At the DFT (PBEsol) level, HfSiC₂ [P6₃mc] shows a density of 7.378 g/cm³, a mean distance to the nearest neighbour of 1.945 Å, a lattice constant a of 3.344 Å, a lattice constant c of 10.72 Å and a mean distance from the Hf site to its 4 nearest neighbours of 2.112 Å.

At the r2SCAN meta-GGA level, KBiTi₂O₆ [Fm3̄m] shows a density of 6.197 g/cm³, a mean distance to the nearest neighbour of 2.107 Å, a lattice constant a of 7.783 Å and a mean distance from the Bi site to its 12 nearest neighbours of 2.752 Å. Measurements on K0.5Bi0.5TiO3 (alloy, tetragonal, P4mm) find a density of 5.77 g/cm³ (ceramic, 298 K, X-ray density, powder XRD Rietveld).

At the DFT (PBEsol) level, Au₃Cu₃Sn₂ [Pmm2] shows a density of 12.77 g/cm³, a mean distance to the nearest neighbour of 2.705 Å, a lattice constant a of 4.240 Å, a lattice constant b of 5.913 Å, a lattice constant c of 5.283 Å and a mean distance from the Au site to its 12 nearest neighbours of 2.880 Å.

According to DFT-LDA, EuPbTi₂O₆ [I4̄2m] has a density of 7.977 g/cm³, a mean distance to the nearest neighbour of 2.061 Å, a lattice constant a of 5.419 Å, a lattice constant c of 7.809 Å and a mean distance from the Pb site to its 12 nearest neighbours of 2.735 Å.

According to DFT (PBEsol), BaSrHg₁₀ [P6/mmm] has a density of 11.64 g/cm³, a mean distance to the nearest neighbour of 3.094 Å, a lattice constant a of 5.932 Å, a lattice constant c of 10.44 Å and a mean distance from the Hg site to its first shell of neighbours of 3.070 Å.

According to PBE+D3(BJ), Hf₂Pt₃S₂Se₈ [P3̄m1] has a density of 8.415 g/cm³, a mean distance to the nearest neighbour of 2.542 Å, a lattice constant a of 3.706 Å, a lattice constant c of 27.18 Å and a mean distance from the Hf site to its 6 nearest neighbours of 2.615 Å.

According to DFT (PBE), cubic CsPbCl₃ ((001)-plane biaxial strain: -1.6%) has a density of 4.057 g/cm³, a mean distance to the nearest neighbour of 3.063 Å, a shortest distance from Cs to its first shell of neighbours of 3.984 Å, a longest distance from Cs to its first shell of neighbours of 4.028 Å and a strain normal to the (001) plane of 0.553 %. In experiments on unstrained CsPbCl3 (cubic perovskite, Pm-3m), the density is 4.168 g/cm³ (323 K, X-ray density).

According to DFT (PBE), Zr₄Mo₂ON [P3̄m1] has a density of 7.586 g/cm³, a mean distance to the nearest neighbour of 2.450 Å, a lattice constant a of 3.218 Å, a lattice constant c of 14.33 Å and a mean distance from the O site to its 6 nearest neighbours of 2.356 Å.

At the DFT (PBEsol) level, ZrS₂ [Fm3̄m] shows a density of 4.353 g/cm³, a mean distance to the nearest neighbour of 2.680 Å, a lattice constant a of 6.189 Å and a mean distance from the S site to its 4 nearest neighbours of 2.680 Å. Experimentally, ZrS2 (hexagonal, P-3m1) has a density of 3.87 g/cm³.

According to DFT (PBE), GeSnN₂ [R3̄m] has a density of 6.863 g/cm³, a mean distance to the nearest neighbour of 2.321 Å, a lattice constant a of 3.325 Å, a lattice constant c of 16.63 Å and a mean distance from the Sn site to its 6 nearest neighbours of 2.269 Å.

According to r2SCAN meta-GGA, HfSnSe4 [Cm] has a density of 5.669 g/cm³, a mean distance to the nearest neighbour of 2.591 Å, a lattice constant a of 16.36 Å, a lattice constant b of 5.300 Å, a lattice constant c of 8.602 Å and a β of the conventional cell of 105.6 °.

At the DFT (PBEsol) level, PbSnGe₂ [P4̄m2] shows a density of 6.539 g/cm³, a mean distance to the nearest neighbour of 2.675 Å, a lattice constant a of 4.385 Å, a lattice constant c of 6.221 Å and a mean distance from the Sn site to its 4 nearest neighbours of 2.662 Å.

At the PBE+D3(BJ) level, gamma-InSe [R3m] shows a density of 5.500 g/cm³, a mean distance to the nearest neighbour of 2.661 Å, a lattice constant a of 4.035 Å, a lattice constant c of 24.89 Å and a shortest distance from In to another atom of 2.660 Å. In the lab, it shows a density of 5.53 g/cm³ (rhombohedral) and a = 4.015 Å (rhombohedral).

At the DFT (PBEsol) level, NaCu3HfSe4 [P-43m] shows a density of 5.698 g/cm³, a mean distance to the nearest neighbour of 2.504 Å, a lattice constant a of 5.909 Å and a mean distance from the Na site to its 4 nearest neighbours of 2.658 Å.

At the DFT (PBEsol) level, GaAlP₂ [Cm] shows a density of 3.247 g/cm³, a mean distance to the nearest neighbour of 2.358 Å, a lattice constant a of 14.30 Å, a lattice constant b of 3.849 Å, a lattice constant c of 6.659 Å and a β of the conventional cell of 117.7 °.

According to DFT (PBE), CoPd₃Ge₂Si₂ [Pm] has a density of 8.038 g/cm³, a mean distance to the nearest neighbour of 2.409 Å, a lattice constant a of 5.604 Å, a lattice constant b of 3.435 Å, a lattice constant c of 6.220 Å and a β of the conventional cell of 90.11 °.